rVV10 run on monoclinic ordered KRhSe0.5S1.5 (Cm) (remark: doubtful: it includes the strain energy of another functional's geometry) finished: energy of formation = -0.82 eV per atom